First-principles data

Crystal, Case, Theory, Remark, Result
C on Ga's site with added H near the interface of Si3N4 on the polar faces of GaN, "5.7 Å deep in GaN, interface 1, Ga-face (0001) GaN/Si3N4", HSE06, one site in one model; the passivant doesn't stay bonded at the defect; this method missed its lab check, "isotropic part of the C-13 hyperfine tensor on the atom with the most spin, charge state +1 171.8 MHz"
near-interfacial O_i defect in an a-Al2O3/a-In3GaZn2O8 stack, "3.6 Å into the amorphous Al2O3 from interface 1, bonded to 1 Al + 1 In + 1 O at charge +1, bonded to 3 Al at charge -2", HSE06, one site in one model; not converged with the cell's size; this method missed its lab check, "effective correlation energy U (negative for negative-U behavior), charge state -1 -0.24 eV"
Ca on Ga's site with added H near the interface of Al2O3 on GaN(0001), "3.3 Å deep in GaN, interface 1, Ga-face (0001) GaN/Al2O3", r2SCAN, one site in one model; not checked against measurements, "E_bind of H (isolated-atom reference, positive = stable against loss of the atom), same charge +1 with and without the atom 3.52 eV"
bare TiN(100) surface, "ordered monolayer of the carboxylic acid C7H5F9O2 (R-COOH → RCOO* + ½ H2, R = 1H,1H,2H,2H-perfluorohexyl), 3.2 molecules/nm², 2 per cell", rev-vdW-DF2, this kind of calculation missed its lab check, "monolayer height, measured from the uncoated surface's highest atom to the molecules' highest atom with H omitted 9.2 Å"
gaseous SeMe(NiPr2), name: (diisopropylamido)(methyl)selenium, B2GP-PLYP-D3(BJ)//ωB97X-D3(BJ), not checked against measurements, first vertical ionization energy 7.78 eV; adiabatic electron affinity EA_ad (anion fragments into a weakly bound complex) 0.13 eV; VDE (anion optimizes to a loose complex of fragments) 2.07 eV
second intermediate in the aqueous cleavage of the Si-As bond of Si(OH)3-AsH2 (a cluster model of arsenic-doped silicon) by HF2⁻, "3 further explicit waters, etchant at 1 mol/L, associative path; at this point: with the bond broken and a new group on the center", B3LYP-D4/C-PCM, -, angle subtended at the central atom by the added group and the leaving group 98 degrees
adsorbed H on Rh-precovered (20.2 nm⁻²) Si-terminated RhSi(011) of MnP type (cell axes ordered b < a < c), supercell area of 1.58 nm², rev-vdW-DF2, -, shortest adsorbate-to-substrate H–Rh bond distance 1.86 Å
hexagonal BN, "B_N–Al_B center, at the experimental lattice constants, +1 charge state, spin-1/2, near-Cs symmetry", r²SCAN on HSE06 geometries, -, spin population summed over all Al atoms 0.12 electrons; spin population summed over all B atoms 0.56 electrons; spin population summed over all N atoms 0.32 electrons
amorphous In-Ga-O with In:Ga = 1:1, "In atom (bonded to 6 O at 2.17 to 2.30 Å), quenched, defect-free, sample ID 8", LAK on r²SCAN geometries, "such values missed their lab check, which had only other elements; a learned potential made the glass", ¹¹⁵In quadrupolar coupling constant C_Q -191 MHz
amorphous HfO2 on amorphous In3GaZn2O8, In atom (bonded to 3 O at 2.15 to 2.45 Å; 1.6 Å from the defect's centre; 0.5 Å into the amorphous In3GaZn2O8 from the interface) at an O vacancy (charge 0; 0.7 Å into the amorphous In3GaZn2O8 from the interface) in a stack, r²SCAN ΔSCF on HSE06 geometries, atoms' shifts narrowly missed their lab check; one small model of the interface, "ΔBE (In 3d, same atom, with defect minus without) -0.56 eV"
bare AlN(10-10) surface, "ordered monolayer of the phosphonic acid C12H27O3P (R-PO(OH)2 → RPO3H* + H*, R = dodecyl, H* on a surface anion), 3.24 molecules/nm², 1 per cell", rev-vdW-DF2, "this kind of calculation missed its lab check; protons moved, so the layer isn't quite the equation's product", "monolayer height, measured from the uncoated surface's highest atom to the molecules' highest atom with H omitted 12.0 Å"
"(100) surface of Si0.5Ge0.5, reconstructed p(2×2) with buckled dimers and initially bare, after adsorbing 8.2 Cl per square nanometre", "reaction HCl(g) → Cl(surface) + 1/2 H2(g), 1.23 nm² supercell", RPBE//r²SCAN+rVV10, "r2SCAN+rVV10 missed its lab check on metals; a rebuilt layer, which a real surface needn't reach; one random arrangement of the alloy", mean ΔE_rxn from zero up to this coverage -0.94 eV